At the RPBE level, Cl diffusion along the Rh Σ5(001) twist GB (fcc) (remark: the same calculation in r2SCAN missed its lab check; may depend on the cell's width) shows an E_segr vs the solute in its ground-state site in bulk Rh (<0 = bound) of -1.38 eV.